4H-silicon carbide, substitutional erbium impurity at the carbon site, 4H polytype, quasi-cubic (k) C site, charge +3, Er relaxed off the site, like an interstitial beside a vacancy, no free-carrier scattering, averaged over directions by PBEsol (partly with r²SCAN force constants) + T-matrix and Boltzmann transport (remark: the same calculation in r2SCAN missed its lab check on dopants that give free carriers; the defect's scattering is probably a little low; rough, as it's largely extrapolated to long waves; from a small supercell, whose images affect the defect strongly; sensitive to a small gap between the defect's levels) → lattice thermal conductivity at 300 K for a defect concentration of 1 × 10²¹ cm⁻³ 24.8 W/(m·K)
zinc-blende SiC (3C, F-43m) containing 4.5×10²⁰ Sb atoms/cm³ in place of 0.926% of the Si atoms, periodic array of neutral dopants, at the undoped r2SCAN lattice, no spin-orbit coupling by LAK on r²SCAN geometries (remark: not checked against measurements) → ε_F − ε_c 0.293 eV
iridium oxide (P4_2/mnm, #136), bound F–vacancy pair, with the vacancy on the O site,, F next to 3 Ir and 1 O by PBEsol on rescaled r²SCAN geometries (remark: not checked against measurements) → vacancy trapping energy of interstitial fluorine neglecting zero-point energy (positive when trapping is favorable) 4.78 eV, energy released when the vacancy captures an interstitial F atom (positive if exothermic, with r²SCAN zero-point correction) 4.79 eV
vitreous Si4O5N2, one H2O molecule, at one cell's lowest site, centred 2.3 Å from the nearest atom of the undisturbed glass, closest contact H to O 1.82 Å, at rest by r²SCAN+rVV10 (remark: a learned potential made the glass; for the intact gas, which may also react with the glass) → harmonic vibrational frequency of the guest's highest mode with the glass atoms frozen 3770 cm⁻¹, ω_harm of the guest (2nd highest mode, fixed host) 3440 cm⁻¹, harmonic vibrational frequency of the guest's 3rd highest mode with the glass atoms frozen 1590 cm⁻¹, ω_harm of the guest (4th highest mode, fixed host) 830 cm⁻¹, ω_harm of the guest (5th highest mode, fixed host) 600 cm⁻¹, ω_harm of the guest (6th highest mode, fixed host) 390 cm⁻¹
Si substituting for Ti at the coincidence interface of C54 TiSi2(001) with Si-terminated 3C-SiC(111), one antisite atom per 0.59 nm², matched at 3:7 surface cells, rotated by 10.7°, SiC strained by 1.6% and 1%, with a the shortest axis and c the longest by r2SCAN (remark: this method missed its lab check; an idealized interface, with no sites tried inside the SiC) → change in work of separation per antisite atom from the Rice–Wang model, antisite on the TiSi2 fracture surface, negative for embrittlement -0.74 eV, ΔW_sep, antisite on the TiSi2 fracture surface, per unit area -0.20 J m⁻²
a free-standing (001) film of 10 cation layers cut from rutile (P42/mnm) SnO2, bare by r²SCAN+rVV10 (remark: the same calculation in HSE06 missed its lab check; the k-mesh can miss a band edge) → IP (bulk VBM, average of both sides) 6.61 eV
RuO4 adsorbed on bare bixbyite Y2O3(111), coverage 0.52 per nm², intact by r²SCAN+rVV10 (remark: not checked against measurements; the gap nearly closes, so it's sensitive to the cell and method) → energy of adsorption, negative when adsorption is favorable -1.63 eV
α-quartz silica (P3_221, #154), substitutional aluminum impurity at the silicon site paired with a substitutional boron impurity at the silicon site, charge -1, spin 1/2, about C1 symmetry, nucleus: Al with 4 O at 1.70 to 1.84 Å, part of the defect, 1.84 Å from the atom with the most spin by HSE06 (remark: HSE06, which gave the structure, may spread the hole too far; the isotropic part lacks core polarization) → ²⁷Al Fermi contact coupling A_iso -24.3 MHz, ²⁷Al dipolar hyperfine coupling b (A_∥ = a_iso + 2b) 1.14 MHz
wurtzite ZnO (P63mc), Ca on Zn's site, neutral, 1e20 defects/cm³ by HSE06 (partly with r²SCAN force constants) + T-matrix and Boltzmann transport (remark: the same calculation in r2SCAN missed its lab check; the longest shear waves are probably too slow) → ⟨τ_ph-def⁻¹⟩ at 0.5 THz 0.052 ns⁻¹, ⟨τ_ph-def⁻¹⟩ at 1 THz 0.61 ns⁻¹
helium–vanadium neutral-atom pair in isolation, lowest electronic state found by scalar-relativistic r²SCAN → energy of the highest occupied orbital at an internuclear distance of 2 Å -2.80 eV, energy of the highest occupied orbital at an internuclear distance of 2.2 Å -2.80 eV, energy of the highest occupied orbital at an internuclear distance of 2.4 Å -2.80 eV
beta-molybdenum disilicide, chromium at an interstitial site by r²SCAN with HSE06 band edges (remark: an unsure finite-size correction; a lower state may be missing; less sure for a partly filled d or f shell; a charge may not be stable; this method missed its lab check) → charge-state transition level (−2/−1) referenced to the VBM 0.31 eV, charge-state transition level (−2/−1) under the CBM 0.22 eV
transition state of the gas-phase reaction Ru(C2H5)Cp(CO)2 + Si(OH)(NH2)3 → Ru(OSi(NH2)3)(C2H5)(CO)2 + CpH, singlet path; second reactant: a molecular model of a silanol on nitride; surface modeled: silicon nitride by ωB97X-D3(BJ) (remark: another of the model's groups binds in the highest saddle, which may lie too low) → Ru-C distance (breaking bond) 2.62 Å, Ru-C Mayer bond order (breaking bond) 0.54, H-O distance (breaking bond) 1.26 Å, H-O Mayer bond order (breaking bond) 0.37, bond-forming Ru···O distance 2.15 Å, Mayer bond order of the forming Ru-O bond 0.36
the gas-phase dissociative electron attachment e⁻ + Ti(OtBu)3 → Ti(OtBu)2⁻ + OtBu by r²SCAN-D4//ωB97X-D3(BJ) (remark: not checked against measurements) → 0 K thermochemical threshold energy 4.31 eV
monoclinic ZrO2 (P21/c), S on O's site, on the O site with 3 Zr neighbours at a mean 2.09 Å, net spin 0 μB at charge +6 and 1 μB at charge +5, in a metastable form at charge +5 by r2SCAN (remark: it has rearranged away from the named sites; one charge is never the lowest (negative U); an unsure charge correction) → total mass-weighted distortion ΔQ (+6/+5) 1.69 amu^½ Å, max. atomic displacement, +6/+5 0.13 Å
a-In–Ga–Zn–O with cation ratio In:Ga:Zn = 3:1:1, O atom (neighbours In at 2.01 Å (which has 5 O), In at 2.04 Å (3 O), In at 2.11 Å (6 O); 2.74 Å from the defect) at an O vacancy holding one H (charge 0; as H on metal; the missing O was bonded to 4 In; nearest metals In at 2.1 Å, In at 2.1 Å, In at 2.6 Å, In at 2.6 Å and In at 2.9 Å) by LAK on r²SCAN geometries (remark: a learned potential made the glass; it may ionize in a larger cell; this form is never the stable one in HSE06) → atomic s spin population ρ_s in the PAW sphere 0.003 electrons, p component of the local spin magnetization in the PAW sphere 0.067 electrons
α-tellurium dioxide (P4_12_12, #92), substitutional phosphorus impurity at the oxygen site by r2SCAN (remark: this charge state isn't settled) → Bader charge of the P atom in charge state +5 3.06 e, Bader charge of the P atom in charge state +4 3.01 e, Bader charge of the P atom in charge state +2 1.98 e, Bader charge of the P atom in charge state -1 -0.58 e
aqueous-phase scission of the Si-C linkage by F⁻ in the Si(OH)3-CH3 cluster representing a low-κ organosilicate dielectric, 3 further explicit waters, etchant at 1 mol/L, associative path by LC-ωPBE-D3(BJ)/SMD//B3LYP-D4 (remark: this method missed its lab check) → Gibbs energy change ΔG for forming the prereaction complex from the separated reactants at 25 °C 10.2 kJ mol⁻¹, G(TS1) − G(separated reactants) for Si–F formation at 25 °C 64.9 kJ mol⁻¹, Gibbs energy of the addition intermediate at 25 °C measured from the isolated reactants 59.0 kJ mol⁻¹, Gibbs energy of the Si–C cleavage/H-transfer transition state (TS2) at 25 °C measured from the reactants at infinite separation 173.5 kJ mol⁻¹, relative Gibbs energy of the post-reaction complex (25 °C, separated reactants as zero) -51.0 kJ mol⁻¹
a-In–Ga–Zn–O with cation ratio In:Ga:Zn = 4:1:1, Zn atom (bonded to 4 O; 3.37 Å from the defect) at interstitial H (charge -1; as H on metal; nearest metals In at 1.9 Å, In at 2.2 Å, In at 2.5 Å, In at 2.6 Å and Zn at 3.2 Å) by LAK on r²SCAN geometries (remark: such values missed their lab check; a learned potential made the glass; usually not the lowest form at this charge; includes a lasting rearrangement of the glass) → ⁶⁷Zn quadrupolar coupling constant C_Q -21.5 MHz
the gas-phase dissociative electron attachment e⁻ + Ge(SiH3) → Ge⁻ + SiH3 by B2GP-PLYP-D3(BJ)//ωB97X-D3(BJ) (remark: not checked against measurements) → 0 K thermochemical threshold energy 1.18 eV
ScAl7N8 (Cm), W on Sc's site, an ordered alloy by r²SCAN with HSE06 band edges → E_ZPL (electron capture, initial charge +2) 2.73 eV, Franck–Condon relaxation energy on electron trapping by the +2 charge state 0.67 eV, average phonon energy for electron capture in charge state +2 93 meV, lower-bound estimate of the Huang–Rhys parameter S for electron trapping in charge state +2 7.2, classical activation energy for non-radiative electron capture by a centre of charge +2 1.58 eV, emission FWHM at 300 K for electron capture in charge state +2 0.61 eV
rock salt GaN with Ca on 25% of the cation sites and Hf on 25% of the cation sites, stress-free, one quasi-random Ga24Ca12Hf12N48 cell by r²SCAN+rVV10 → volume per cation 23.45 Å3
V_O + N near the interface of a-Al2O3 on a-InGaZnO4, 1.4 Å into the amorphous Al2O3 from interface 2 by TASK (remark: one site in one model; a metastable level in HSE06; the glass itself may hold the carrier; the same calculation in HSE06 missed its lab check) → thermodynamic transition level ε(+2/+1) relative to the valence band maximum of amorphous InGaZnO4 0.18 eV
a-Al2O3 with an areal fluorine density of 7.2×10¹⁴ cm⁻², reaction Al* + F* + Si(CH3)3(OCH3)(g) → Al(OCH3)* + SiF(CH3)3(g) at a top Al atom (originally bonded to 2 O and 2 F), 1.11 nm² cell by rev-vdW-DF2//r²SCAN+rVV10 (remark: not checked against measurements; one patch of a glass that a learned potential made; the surface is metastable, as it has a lower form) → reaction energy of the ligand uptake step -0.35 eV
gaseous RhCl(CO)3, name: tricarbonylchlororhodium by r²SCAN-D4//ωB97X-D3(BJ) (remark: not checked against measurements) → vertical ionisation energy (VIE) 9.29 eV, adiabatic ionisation energy 9.23 eV, electron affinity (vertical) 1.33 eV, adiabatic EA 1.85 eV, vertical photodetachment energy of the anion 2.62 eV
wurtzite-type GaN with magnesium substituted on 37.5% and tungsten on 12.5% of the cation sites, stress-free, one quasi-random Ga24Mg18W6N48 cell by HSE06 (remark: the same calculation in r2SCAN+rVV10 missed its lab check) → in-plane optical dielectric constant (perpendicular to c) 5.36, ε_∞ parallel to c 5.67
180° domain boundary on (21-30) in wurtzite CdSe, an IDB* with a kink every 2½ cells, whose step moves those kinks by LDA on r²SCAN+rVV10 geometries (remark: not checked against measurements) → wall energy 126.3 mJ/m², DW migration barrier (whole wall, one step) 70.3 mJ/m²
reaction TeO2Cl(g) + e⁻ → TeOCl⁻(g) + O(g) by B2GP-PLYP-D3(BJ)//ωB97X-D3(BJ) (remark: not checked against measurements; a ground state's spin is unsure) → 0 K thermochemical threshold energy 0.00 eV
gas-phase reaction WCl(NMe2)5 → WCl(NMe2)4 + NMe2 by a collision-limit estimate on ωB97M(2)//PBE0-D3(BJ) (remark: not checked against measurements) → log10 of an upper bound on the high-pressure rate constant in s⁻¹ at 200 °C -2.3, log10 of an upper bound on the high-pressure rate constant in s⁻¹ at 300 °C 1.7, log10 of an upper bound on the high-pressure rate constant in s⁻¹ at 400 °C 4.6
AlN(10-10) surface with one terminal Al-F bond per top-layer Al and one terminal N-H bond per top-layer N, etch step *AlF + *N + HF(g) + H2O(g) → *AlF-F + *N-H + H2O(g) (HF splitting its H-F bond over AlF and N, with H2O as the proton's relay), 0.93 nm² cell by HSE06-D3(BJ)//r²SCAN+rVV10 (remark: not checked against measurements; a better way to the gas may need less) → largest forward energy span between any two states of the reaction profile, including desorption 2.75 eV
the reaction CCCCC* → CCCC* + C* on Si-terminated tetragonal WSi2(112) by rev-vdW-DF2 (remark: the saddle has no imaginary mode on a rigid slab) → d(C–C) at the saddle point for the bond being cleaved 2.34 Å, net QTAIM charge on the adsorbate in the transition state -6.29 e, zero-point vibrational energy correction to the forward reaction barrier -0.11 eV
gas-phase reaction NbHCl4 → NbCl3 + HCl by ωB97M(2)//ωB97M-V (remark: not checked against measurements; the products need a change of spin) → ΔH‡ (298 K), one step 176.4 kJ mol⁻¹
an interstitial N2 molecule in amorphous Ga-Zn oxide (Ga:Zn = 1:2), at a site beside a void where it rests at charge 0 as an N2 molecule, with N bonded to no metal, and N bonded to no metal, Fermi level at the conduction band minimum, against N2 gas by HISS (remark: a learned potential made the glass; not checked against measurements; without dispersion; one site in one model) → E_f (q = 0) 0.10 eV